Computed values

Within r²SCAN, rhombohedral TcRh3 in R-3m is found to have a density of 12.20 g/cm³, an energy above competing phases of 58 meV/atom, a cohesive energy of 5.73 eV/atom and a states at Fermi level of 1.09 per eV per atom.
orthorhombic Zr3Se4 in Cmmm (wavelength: 633, thickness: 10) was studied in PBEsol, where its chroma C* equals 9, its share of sunlight that a flat surface absorbs equals 45 %, its share of daylight that a film 10 nm thick passes equals 53 % and its width of the hyperbolic range of photon energy equals 0.00 eV.